{"formula": "hexagonal HfTaAs2", "sg": "#187", "case": "(11-20) slab", "xc": "r2SCAN+rVV10", "work function [eV]": 4.39}